## amorphous oxide of In and Ga in the atomic ratio 1:2, O atom (bonded to 1 In and 2 Ga; 3.25 Å from the defect) at interstitial H (charge -1; as a hydroxyl; nearest metals Ga at 2.5 Å, In at 2.6 Å, Ga at 2.8 Å, In at 2.9 Å and Ga at 2.9 Å)
r²SCAN results
remark: not checked against measurements; a learned potential made the glass; metals trap two of the electrons, and in HSE06 such forms are almost never as stable as charge +1; includes a lasting rearrangement of the glass; without the cell's charged background, about 0.2 eV higher per unit of positive charge; with the core hole its sign may differ
initial-state contribution to the O 1s binding energy shift from the average over O atoms in the defect-free film: 0.25 eV
initial-state chemical shift of the O 1s XPS binding energy from the same atom's defect-free value: 0.67 eV